Calculated properties

PBEsol + Boltzmann transport with a constant mean free path predicts that In$_{2}$Rh$_{3}$S$_{2}$ [R$\bar{3}$m] (structure optimized with r2SCAN) (remark: not checked against measurements) has a [ρ(B) − ρ(0)]/ρ(0) (orbital, B ⊥ J, mean of three axes, Bλ = 100 T nm) of 0.40 %, a [ρ(B) − ρ(0)]/ρ(0) (orbital, B ⊥ J, mean of three axes, Bλ = 1000 T nm) of 17 %, a longitudinal orbital MR ratio [ρ(B) − ρ(0)]/ρ(0) at Bℓ = 100 T nm, three-axis mean of 0.30 % and a longitudinal orbital MR ratio [ρ(B) − ρ(0)]/ρ(0) at Bℓ = 1000 T nm, three-axis mean of 11 %. PBEsol + Boltzmann transport with a constant mean free path gives InAu$_{5}$K$_{3}$ [Imma] (at the r2SCAN equilibrium geometry, lattice constants ordered a < c < b) (remark: not checked against measurements) a [ρ(B) − ρ(0)]/ρ(0) (orbital, B ⊥ J, mean of three axes, Bλ = 100 T nm) of 4.7 %, a [ρ(B) − ρ(0)]/ρ(0) (orbital, B ⊥ J, mean of three axes, Bλ = 1000 T nm) of 87 %, a longitudinal orbital MR ratio [ρ(B) − ρ(0)]/ρ(0) at Bℓ = 100 T nm, three-axis mean of 2.8 % and a longitudinal orbital MR ratio [ρ(B) − ρ(0)]/ρ(0) at Bℓ = 1000 T nm, three-axis mean of 35 %. HSE06 + Boltzmann transport with a constant mean free path gives PbPdCa [Pnma] (after r2SCAN structural relaxation, unit cell with b < a < c) (remark: not checked against measurements) a [ρ(B) − ρ(0)]/ρ(0) (orbital, B ⊥ J, mean of three axes, Bλ = 100 T nm) of 2.2 %, a [ρ(B) − ρ(0)]/ρ(0) (orbital, B ⊥ J, mean of three axes, Bλ = 1000 T nm) of 45 %, a longitudinal orbital MR ratio [ρ(B) − ρ(0)]/ρ(0) at Bℓ = 100 T nm, three-axis mean of 0.72 % and a longitudinal orbital MR ratio [ρ(B) − ρ(0)]/ρ(0) at Bℓ = 1000 T nm, three-axis mean of 14 %. LAK + Boltzmann transport with a constant mean free path predicts that Mo$_{2}$NiB$_{2}$ (molybdenum nickel boride) [Immm] (r2SCAN-relaxed structure, a < b < c) (remark: not checked against measurements) has a [ρ(B) − ρ(0)]/ρ(0) (orbital, B ⊥ J, mean of three axes, Bλ = 100 T nm) of 2.8 %, a [ρ(B) − ρ(0)]/ρ(0) (orbital, B ⊥ J, mean of three axes, Bλ = 1000 T nm) of 67 %, a longitudinal orbital MR ratio [ρ(B) − ρ(0)]/ρ(0) at Bℓ = 100 T nm, three-axis mean of 1.3 % and a longitudinal orbital MR ratio [ρ(B) − ρ(0)]/ρ(0) at Bℓ = 1000 T nm, three-axis mean of 25 %. r2SCAN + SOC + Boltzmann transport with a constant mean free path predicts that RuTaB [Pmma] (r²SCAN geometry, b < c < a setting) (remark: not checked against measurements) has a [ρ(B) − ρ(0)]/ρ(0) (orbital, B ⊥ J, mean of three axes, Bλ = 100 T nm) of 2.2 %, a [ρ(B) − ρ(0)]/ρ(0) (orbital, B ⊥ J, mean of three axes, Bλ = 1000 T nm) of 66 %, a longitudinal orbital MR ratio [ρ(B) − ρ(0)]/ρ(0) at Bℓ = 100 T nm, three-axis mean of 0.73 % and a longitudinal orbital MR ratio [ρ(B) − ρ(0)]/ρ(0) at Bℓ = 1000 T nm, three-axis mean of 10 %. r2SCAN + Boltzmann transport with a constant mean free path predicts that LiCa2Ge3 [Pnnm] (r2SCAN structure, axes c < a < b) (remark: not checked against measurements) has a [ρ(B) − ρ(0)]/ρ(0) (orbital, B ⊥ J, mean of three axes, Bλ = 100 T nm) of 1.1 %, a [ρ(B) − ρ(0)]/ρ(0) (orbital, B ⊥ J, mean of three axes, Bλ = 1000 T nm) of 58 %, a longitudinal orbital MR ratio [ρ(B) − ρ(0)]/ρ(0) at Bℓ = 100 T nm, three-axis mean of 0.55 % and a longitudinal orbital MR ratio [ρ(B) − ρ(0)]/ρ(0) at Bℓ = 1000 T nm, three-axis mean of 17 %. HSE06 + Boltzmann transport with a constant mean free path gives hexagonal close-packed strontium (structure optimized with r2SCAN) (remark: not checked against measurements) a [ρ(B) − ρ(0)]/ρ(0) (orbital, B ⊥ J, mean of three axes, Bλ = 100 T nm) of 3.8 %, a [ρ(B) − ρ(0)]/ρ(0) (orbital, B ⊥ J, mean of three axes, Bλ = 1000 T nm) of 88 %, a longitudinal orbital MR ratio [ρ(B) − ρ(0)]/ρ(0) at Bℓ = 100 T nm, three-axis mean of 1.4 % and a longitudinal orbital MR ratio [ρ(B) − ρ(0)]/ρ(0) at Bℓ = 1000 T nm, three-axis mean of 32 %. HSE06 + Boltzmann transport with a constant mean free path gives InAu$_{2}$Lu$_{2}$ [P4/mbm] (structure optimized with r2SCAN) (remark: not checked against measurements) a [ρ(B) − ρ(0)]/ρ(0) (orbital, B ⊥ J, mean of three axes, Bλ = 100 T nm) of 3.0 %, a [ρ(B) − ρ(0)]/ρ(0) (orbital, B ⊥ J, mean of three axes, Bλ = 1000 T nm) of 61 %, a longitudinal orbital MR ratio [ρ(B) − ρ(0)]/ρ(0) at Bℓ = 100 T nm, three-axis mean of 2.2 % and a longitudinal orbital MR ratio [ρ(B) − ρ(0)]/ρ(0) at Bℓ = 1000 T nm, three-axis mean of 29 %. HSE06 + Boltzmann transport with a constant mean free path predicts that La3TiSb5 [P63/mcm] (r2SCAN structure) (remark: not checked against measurements; without dispersion, so weakly bound layers or chains may lie too far apart) has a [ρ(B) − ρ(0)]/ρ(0) (orbital, B ⊥ J, mean of three axes, Bλ = 100 T nm) of 3.4 %, a [ρ(B) − ρ(0)]/ρ(0) (orbital, B ⊥ J, mean of three axes, Bλ = 1000 T nm) of 58 %, a longitudinal orbital MR ratio [ρ(B) − ρ(0)]/ρ(0) at Bℓ = 100 T nm, three-axis mean of 2.3 % and a longitudinal orbital MR ratio [ρ(B) − ρ(0)]/ρ(0) at Bℓ = 1000 T nm, three-axis mean of 33 %. r2SCAN + Boltzmann transport with a constant mean free path gives Ir$_{3}$Si [I4/mcm] (structure optimized with r2SCAN) (remark: not checked against measurements) a [ρ(B) − ρ(0)]/ρ(0) (orbital, B ⊥ J, mean of three axes, Bλ = 100 T nm) of 1.9 %, a [ρ(B) − ρ(0)]/ρ(0) (orbital, B ⊥ J, mean of three axes, Bλ = 1000 T nm) of 46 %, a longitudinal orbital MR ratio [ρ(B) − ρ(0)]/ρ(0) at Bℓ = 100 T nm, three-axis mean of 0.74 % and a longitudinal orbital MR ratio [ρ(B) − ρ(0)]/ρ(0) at Bℓ = 1000 T nm, three-axis mean of 17 %. PBEsol + Boltzmann transport with a constant mean free path gives TaPbSe$_{2}$ [P$\bar{6}$m2] (structure optimized with r2SCAN) (remark: not checked against measurements; the lattice has imaginary phonons at 295 K in one or more functionals) a [ρ(B) − ρ(0)]/ρ(0) (orbital, B ⊥ J, mean of three axes, Bλ = 100 T nm) of 0.56 %, a [ρ(B) − ρ(0)]/ρ(0) (orbital, B ⊥ J, mean of three axes, Bλ = 1000 T nm) of 20 %, a longitudinal orbital MR ratio [ρ(B) − ρ(0)]/ρ(0) at Bℓ = 100 T nm, three-axis mean of 0.15 % and a longitudinal orbital MR ratio [ρ(B) − ρ(0)]/ρ(0) at Bℓ = 1000 T nm, three-axis mean of 2.0 %. r2SCAN + SOC + Boltzmann transport with a constant mean free path gives SnCuLu [P6$_{3}$/mmc] (structure optimized with r2SCAN) (remark: not checked against measurements) a [ρ(B) − ρ(0)]/ρ(0) (orbital, B ⊥ J, mean of three axes, Bλ = 100 T nm) of 0.91 %, a [ρ(B) − ρ(0)]/ρ(0) (orbital, B ⊥ J, mean of three axes, Bλ = 1000 T nm) of 42 %, a longitudinal orbital MR ratio [ρ(B) − ρ(0)]/ρ(0) at Bℓ = 100 T nm, three-axis mean of 0.21 % and a longitudinal orbital MR ratio [ρ(B) − ρ(0)]/ρ(0) at Bℓ = 1000 T nm, three-axis mean of 6.5 %. PBEsol + Boltzmann transport with a constant mean free path predicts that spinel nickel cobalt sulfide (structure optimized with r2SCAN) (remark: not checked against measurements) has a [ρ(B) − ρ(0)]/ρ(0) (orbital, B ⊥ J, mean of three axes, Bλ = 100 T nm) of 2.2 %, a [ρ(B) − ρ(0)]/ρ(0) (orbital, B ⊥ J, mean of three axes, Bλ = 1000 T nm) of 53 %, a longitudinal orbital MR ratio [ρ(B) − ρ(0)]/ρ(0) at Bℓ = 100 T nm, three-axis mean of 0.70 % and a longitudinal orbital MR ratio [ρ(B) − ρ(0)]/ρ(0) at Bℓ = 1000 T nm, three-axis mean of 10 %. PBEsol + Boltzmann transport with a constant mean free path gives SrNi2Al9 [P6/mmm] (r2SCAN structure) (remark: not checked against measurements) a [ρ(B) − ρ(0)]/ρ(0) (orbital, B ⊥ J, mean of three axes, Bλ = 100 T nm) of 2.0 %, a [ρ(B) − ρ(0)]/ρ(0) (orbital, B ⊥ J, mean of three axes, Bλ = 1000 T nm) of 55 %, a longitudinal orbital MR ratio [ρ(B) − ρ(0)]/ρ(0) at Bℓ = 100 T nm, three-axis mean of 0.80 % and a longitudinal orbital MR ratio [ρ(B) − ρ(0)]/ρ(0) at Bℓ = 1000 T nm, three-axis mean of 16 %. HSE06 + Boltzmann transport with a constant mean free path predicts that ScNiSi3 [Cmmm] (r2SCAN structure, axes c < a < b) (remark: not checked against measurements) has a [ρ(B) − ρ(0)]/ρ(0) (orbital, B ⊥ J, mean of three axes, Bλ = 100 T nm) of 2.3 %, a [ρ(B) − ρ(0)]/ρ(0) (orbital, B ⊥ J, mean of three axes, Bλ = 1000 T nm) of 57 %, a longitudinal orbital MR ratio [ρ(B) − ρ(0)]/ρ(0) at Bℓ = 100 T nm, three-axis mean of 0.87 % and a longitudinal orbital MR ratio [ρ(B) − ρ(0)]/ρ(0) at Bℓ = 1000 T nm, three-axis mean of 17 %. PBEsol + Boltzmann transport with a constant mean free path predicts that HfTe$_{3}$ (hafnium tritelluride) [P2$_{1}$/m] (after r2SCAN structural relaxation, unit cell with b < a < c) (remark: not checked against measurements; without dispersion, so weakly bound layers or chains may lie too far apart) has a [ρ(B) − ρ(0)]/ρ(0) (orbital, B ⊥ J, mean of three axes, Bλ = 100 T nm) of 1.7 %, a [ρ(B) − ρ(0)]/ρ(0) (orbital, B ⊥ J, mean of three axes, Bλ = 1000 T nm) of 40 %, a longitudinal orbital MR ratio [ρ(B) − ρ(0)]/ρ(0) at Bℓ = 100 T nm, three-axis mean of 0.90 % and a longitudinal orbital MR ratio [ρ(B) − ρ(0)]/ρ(0) at Bℓ = 1000 T nm, three-axis mean of 14 %. LAK + Boltzmann transport with a constant mean free path predicts that Li5Tl2 [R-3m] (r2SCAN structure) (remark: not checked against measurements) has a [ρ(B) − ρ(0)]/ρ(0) (orbital, B ⊥ J, mean of three axes, Bλ = 100 T nm) of 1.3 %, a [ρ(B) − ρ(0)]/ρ(0) (orbital, B ⊥ J, mean of three axes, Bλ = 1000 T nm) of 39 %, a longitudinal orbital MR ratio [ρ(B) − ρ(0)]/ρ(0) at Bℓ = 100 T nm, three-axis mean of 0.52 % and a longitudinal orbital MR ratio [ρ(B) − ρ(0)]/ρ(0) at Bℓ = 1000 T nm, three-axis mean of 16 %. r2SCAN + SOC + Boltzmann transport with a constant mean free path gives orthorhombic platinum monogermanide (after r2SCAN structural relaxation, unit cell with b < a < c) (remark: not checked against measurements) a [ρ(B) − ρ(0)]/ρ(0) (orbital, B ⊥ J, mean of three axes, Bλ = 100 T nm) of 1.4 %, a [ρ(B) − ρ(0)]/ρ(0) (orbital, B ⊥ J, mean of three axes, Bλ = 1000 T nm) of 40 %, a longitudinal orbital MR ratio [ρ(B) − ρ(0)]/ρ(0) at Bℓ = 100 T nm, three-axis mean of 0.38 % and a longitudinal orbital MR ratio [ρ(B) − ρ(0)]/ρ(0) at Bℓ = 1000 T nm, three-axis mean of 8.2 %. PBEsol + Boltzmann transport with a constant mean free path predicts that Laves phase Bi$_{2}$Cs [Fd$\bar{3}$m] (structure optimized with r2SCAN) (remark: not checked against measurements; without dispersion, so weakly bound layers or chains may lie too far apart) has a [ρ(B) − ρ(0)]/ρ(0) (orbital, B ⊥ J, mean of three axes, Bλ = 100 T nm) of 3.3 %, a [ρ(B) − ρ(0)]/ρ(0) (orbital, B ⊥ J, mean of three axes, Bλ = 1000 T nm) of 74 %, a longitudinal orbital MR ratio [ρ(B) − ρ(0)]/ρ(0) at Bℓ = 100 T nm, three-axis mean of 2.3 % and a longitudinal orbital MR ratio [ρ(B) − ρ(0)]/ρ(0) at Bℓ = 1000 T nm, three-axis mean of 46 %. r2SCAN + SOC + Boltzmann transport with a constant mean free path gives CoHfAs [Pnma] (after r2SCAN structural relaxation, unit cell with b < a < c) (remark: not checked against measurements; its Fermi surface is small, so slight doping could change this greatly) a [ρ(B) − ρ(0)]/ρ(0) (orbital, B ⊥ J, mean of three axes, Bλ = 100 T nm) of 5.1 %, a [ρ(B) − ρ(0)]/ρ(0) (orbital, B ⊥ J, mean of three axes, Bλ = 1000 T nm) of 190 %, a longitudinal orbital MR ratio [ρ(B) − ρ(0)]/ρ(0) at Bℓ = 100 T nm, three-axis mean of 0.64 % and a longitudinal orbital MR ratio [ρ(B) − ρ(0)]/ρ(0) at Bℓ = 1000 T nm, three-axis mean of 8.4 %. LAK + Boltzmann transport with a constant mean free path predicts that LuCu5 [F-43m] (r2SCAN structure) (remark: not checked against measurements) has a [ρ(B) − ρ(0)]/ρ(0) (orbital, B ⊥ J, mean of three axes, Bλ = 100 T nm) of 3.9 %, a [ρ(B) − ρ(0)]/ρ(0) (orbital, B ⊥ J, mean of three axes, Bλ = 1000 T nm) of 71 %, a longitudinal orbital MR ratio [ρ(B) − ρ(0)]/ρ(0) at Bℓ = 100 T nm, three-axis mean of 2.0 % and a longitudinal orbital MR ratio [ρ(B) − ρ(0)]/ρ(0) at Bℓ = 1000 T nm, three-axis mean of 31 %. HSE06 + Boltzmann transport with a constant mean free path gives ZrRuP (zirconium ruthenium phosphide) [Pnma] (after r2SCAN structural relaxation, unit cell with b < a < c) (remark: not checked against measurements) a [ρ(B) − ρ(0)]/ρ(0) (orbital, B ⊥ J, mean of three axes, Bλ = 100 T nm) of 0.68 %, a [ρ(B) − ρ(0)]/ρ(0) (orbital, B ⊥ J, mean of three axes, Bλ = 1000 T nm) of 29 %, a longitudinal orbital MR ratio [ρ(B) − ρ(0)]/ρ(0) at Bℓ = 100 T nm, three-axis mean of 0.48 % and a longitudinal orbital MR ratio [ρ(B) − ρ(0)]/ρ(0) at Bℓ = 1000 T nm, three-axis mean of 18 %. r2SCAN + Boltzmann transport with a constant mean free path predicts that Zr4NiP [P4/mcc] (r2SCAN structure) (remark: not checked against measurements) has a [ρ(B) − ρ(0)]/ρ(0) (orbital, B ⊥ J, mean of three axes, Bλ = 100 T nm) of 5.5 %, a [ρ(B) − ρ(0)]/ρ(0) (orbital, B ⊥ J, mean of three axes, Bλ = 1000 T nm) of 120 %, a longitudinal orbital MR ratio [ρ(B) − ρ(0)]/ρ(0) at Bℓ = 100 T nm, three-axis mean of 2.1 % and a longitudinal orbital MR ratio [ρ(B) − ρ(0)]/ρ(0) at Bℓ = 1000 T nm, three-axis mean of 27 %. r2SCAN + SOC + Boltzmann transport with a constant mean free path gives AuZr$_{2}$ [I4/mmm] (structure optimized with r2SCAN) (remark: not checked against measurements; the lattice has imaginary phonons at 295 K in one or more functionals) a [ρ(B) − ρ(0)]/ρ(0) (orbital, B ⊥ J, mean of three axes, Bλ = 100 T nm) of 0.93 %, a [ρ(B) − ρ(0)]/ρ(0) (orbital, B ⊥ J, mean of three axes, Bλ = 1000 T nm) of 30 %, a longitudinal orbital MR ratio [ρ(B) − ρ(0)]/ρ(0) at Bℓ = 100 T nm, three-axis mean of 0.61 % and a longitudinal orbital MR ratio [ρ(B) − ρ(0)]/ρ(0) at Bℓ = 1000 T nm, three-axis mean of 15 %. HSE06 + Boltzmann transport with a constant mean free path predicts that L12 ZnPt$_{3}$ (structure optimized with r2SCAN) (remark: not checked against measurements) has a [ρ(B) − ρ(0)]/ρ(0) (orbital, B ⊥ J, mean of three axes, Bλ = 100 T nm) of 0.80 %, a [ρ(B) − ρ(0)]/ρ(0) (orbital, B ⊥ J, mean of three axes, Bλ = 1000 T nm) of 30 %, a longitudinal orbital MR ratio [ρ(B) − ρ(0)]/ρ(0) at Bℓ = 100 T nm, three-axis mean of 0.28 % and a longitudinal orbital MR ratio [ρ(B) − ρ(0)]/ρ(0) at Bℓ = 1000 T nm, three-axis mean of 8.3 %. LAK + Boltzmann transport with a constant mean free path gives La$_{2}$PBr$_{2}$ [P$\bar{3}$m1] (structure optimized with r2SCAN) (remark: not checked against measurements; without dispersion, so weakly bound layers or chains may lie too far apart) a [ρ(B) − ρ(0)]/ρ(0) (orbital, B ⊥ J, mean of three axes, Bλ = 100 T nm) of 0.43 %, a [ρ(B) − ρ(0)]/ρ(0) (orbital, B ⊥ J, mean of three axes, Bλ = 1000 T nm) of 30 %, a longitudinal orbital MR ratio [ρ(B) − ρ(0)]/ρ(0) at Bℓ = 100 T nm, three-axis mean of 0.14 % and a longitudinal orbital MR ratio [ρ(B) − ρ(0)]/ρ(0) at Bℓ = 1000 T nm, three-axis mean of 12 %. r2SCAN + Boltzmann transport with a constant mean free path predicts that Sn$_{2}$RhCa [Cmcm] (at the r2SCAN equilibrium geometry, lattice constants ordered a < c < b) (remark: not checked against measurements) has a [ρ(B) − ρ(0)]/ρ(0) (orbital, B ⊥ J, mean of three axes, Bλ = 100 T nm) of 2.1 %, a [ρ(B) − ρ(0)]/ρ(0) (orbital, B ⊥ J, mean of three axes, Bλ = 1000 T nm) of 40 %, a longitudinal orbital MR ratio [ρ(B) − ρ(0)]/ρ(0) at Bℓ = 100 T nm, three-axis mean of 0.66 % and a longitudinal orbital MR ratio [ρ(B) − ρ(0)]/ρ(0) at Bℓ = 1000 T nm, three-axis mean of 11 %. r2SCAN + SOC + Boltzmann transport with a constant mean free path predicts that Y5Si3H [P63/mcm] (r2SCAN structure) (remark: not checked against measurements; a lower, magnetic state may exist) has a [ρ(B) − ρ(0)]/ρ(0) (orbital, B ⊥ J, mean of three axes, Bλ = 100 T nm) of 3.4 %, a [ρ(B) − ρ(0)]/ρ(0) (orbital, B ⊥ J, mean of three axes, Bλ = 1000 T nm) of 72 %, a longitudinal orbital MR ratio [ρ(B) − ρ(0)]/ρ(0) at Bℓ = 100 T nm, three-axis mean of 0.63 % and a longitudinal orbital MR ratio [ρ(B) − ρ(0)]/ρ(0) at Bℓ = 1000 T nm, three-axis mean of 13 %. r2SCAN + Boltzmann transport with a constant mean free path predicts that Ru$_{5}$Si$_{3}$ [Pbam] (geometry optimized at the r²SCAN level, axis convention c < a < b) (remark: not checked against measurements) has a [ρ(B) − ρ(0)]/ρ(0) (orbital, B ⊥ J, mean of three axes, Bλ = 100 T nm) of 2.2 %, a [ρ(B) − ρ(0)]/ρ(0) (orbital, B ⊥ J, mean of three axes, Bλ = 1000 T nm) of 43 %, a longitudinal orbital MR ratio [ρ(B) − ρ(0)]/ρ(0) at Bℓ = 100 T nm, three-axis mean of 0.92 % and a longitudinal orbital MR ratio [ρ(B) − ρ(0)]/ρ(0) at Bℓ = 1000 T nm, three-axis mean of 17 %. HSE06 + Boltzmann transport with a constant mean free path gives SrNi2Sb2 [I4/mmm] (r2SCAN structure) (remark: not checked against measurements) a [ρ(B) − ρ(0)]/ρ(0) (orbital, B ⊥ J, mean of three axes, Bλ = 100 T nm) of 0.74 %, a [ρ(B) − ρ(0)]/ρ(0) (orbital, B ⊥ J, mean of three axes, Bλ = 1000 T nm) of 23 %, a longitudinal orbital MR ratio [ρ(B) − ρ(0)]/ρ(0) at Bℓ = 100 T nm, three-axis mean of 0.17 % and a longitudinal orbital MR ratio [ρ(B) − ρ(0)]/ρ(0) at Bℓ = 1000 T nm, three-axis mean of 6.4 %. PBEsol + Boltzmann transport with a constant mean free path gives half-Heusler ZnNiSb (structure optimized with r2SCAN) (remark: not checked against measurements) a [ρ(B) − ρ(0)]/ρ(0) (orbital, B ⊥ J, mean of three axes, Bλ = 100 T nm) of 0.66 %, a [ρ(B) − ρ(0)]/ρ(0) (orbital, B ⊥ J, mean of three axes, Bλ = 1000 T nm) of 20 %, a longitudinal orbital MR ratio [ρ(B) − ρ(0)]/ρ(0) at Bℓ = 100 T nm, three-axis mean of 0.69 % and a longitudinal orbital MR ratio [ρ(B) − ρ(0)]/ρ(0) at Bℓ = 1000 T nm, three-axis mean of 17 %. HSE06 + Boltzmann transport with a constant mean free path predicts that Nb4CoP [P4/mcc] (r2SCAN structure) (remark: not checked against measurements) has a [ρ(B) − ρ(0)]/ρ(0) (orbital, B ⊥ J, mean of three axes, Bλ = 100 T nm) of 5.5 %, a [ρ(B) − ρ(0)]/ρ(0) (orbital, B ⊥ J, mean of three axes, Bλ = 1000 T nm) of 130 %, a longitudinal orbital MR ratio [ρ(B) − ρ(0)]/ρ(0) at Bℓ = 100 T nm, three-axis mean of 2.3 % and a longitudinal orbital MR ratio [ρ(B) − ρ(0)]/ρ(0) at Bℓ = 1000 T nm, three-axis mean of 26 %.